First-principles data

When HCHO* → CH2* + O* on EtCp-precovered Ir(111) (1.9 EtCp/nm²) (1.61 nm² cell) is calculated with rev-vdW-DF2 (remark: not checked against measurements; an adsorbed state may be short-lived), the ΔE_rxn (species adsorbed separately) is -0.16 eV.
We ran rev-vdW-DF2 on the reaction HCHO* → CH2* + O* on Rh(111) precovered with 1.3 hfac per nm² (1.57 nm² cell, hfac: hexafluoroacetylacetonate) (remark: not checked against measurements) and found that its ΔE_rxn (species adsorbed separately) is -0.22 eV.